First-principles data

r²SCAN on HSE06 geometries predicts that a N-on-B antisite in zinc-blende BN (charge +1, spin 1/2, about C3v symmetry, nucleus: B with 4 N at 1.55 to 1.57 Å, 3.79 Å from the atom with the most spin, mean of 3 alike) (remark: in a test radical the isotropic part was over 25% off the all-electron value) has a ¹¹B isotropic HFCC of 4.09 MHz and a ¹¹B anisotropic hyperfine constant b (A∥ = a + 2b) of 0.76 MHz.